We ran HSE06 on r²SCAN geometries on an O atom (bonded to 2 In and 2 Zn; 3.66 Å from the defect) at interstitial H (charge -1; as a hydroxyl; nearest metals Zn at 2.4 Å, Zn at 2.5 Å, In at 2.6 Å, Zn at 2.7 Å and In at 2.9 Å) in a-InZnO (In:Zn = 1:5) (remark: such values missed their lab check; a learned potential made the glass; it may ionize in a larger cell; metals trap two of the electrons, and in HSE06 such forms are almost never as stable as charge +1) and found that its quadrupole coupling C_Q of ¹⁷O is 2.69 MHz.
We ran LAK on r²SCAN geometries on an O atom (bonded to 2 In and 1 Ga at 1.89 to 2.20 Å) in non-crystalline In–Ga–Zn oxide with [In]:[Ga]:[Zn] = 1:4:1 (defect-free, melt-quenched sample 2) (remark: such values missed their lab check; a learned potential made the glass) and found that its quadrupole coupling C_Q of ¹⁷O is 4.93 MHz.
We ran LAK on r²SCAN geometries on an O atom (bonded to 2 In and 2 Zn at 2.06 to 2.28 Å) in non-crystalline In–Ga–Zn oxide with [In]:[Ga]:[Zn] = 5:1:6 (defect-free, melt-quenched sample 3) (remark: such values missed their lab check; a learned potential made the glass) and found that its quadrupole coupling C_Q of ¹⁷O is -2.42 MHz.
We ran r²SCAN on an O atom (bonded to 1 In, 1 Ga and 1 Zn; to 2 In, 1 Ga and 1 Zn without the defect; 3.03 Å from the defect) at interstitial H (charge -1; as a hydroxyl; nearest metals Zn at 2.3 Å, Zn at 2.4 Å, Ga at 2.7 Å, Zn at 2.7 Å and Ga at 2.7 Å) in non-crystalline In–Ga–Zn oxide with [In]:[Ga]:[Zn] = 2:2:1 (remark: such values missed their lab check; a learned potential made the glass; the structure isn't a minimum in HSE06; metals trap two of the electrons, and in HSE06 such forms are almost never as stable as charge +1) and found that its quadrupole coupling C_Q of ¹⁷O is 4.22 MHz and its field-gradient asymmetry η is 0.75.